DFT results

When LiSnH in P21/m, #11 is calculated with DFT-PBEsol, the shear modulus (Hill average) is 19.74 GPa, the Young's modulus (Hill average) is 47.21 GPa, the Poisson's ratio (Hill average) is 0.196, the longitudinal speed of sound in a polycrystal is 3.469 km/s, the transverse speed of sound in a polycrystal is 2.134 km/s and the elastic Debye temperature is 277.2 K.